Calculated properties

## Si, complex formed by a substitutional Te dopant and a substitutional C dopant (TeSi–CSi), charge +1, spin 1/2, about C3v symmetry, nucleus: Si with 4 Si at 2.35 to 2.36 Å, 8.29 Å from the atom with the most spin, mean of 3 alike
HSE results
remark: sensitive to the k-mesh; the isotropic part lacks core polarization
²⁹Si A-tensor principal component of least magnitude: -4.43 MHz
middle principal silicon-29 HFC value by magnitude: -4.48 MHz
silicon-29 hyperfine interaction along the principal axis of strongest coupling: -5.52 MHz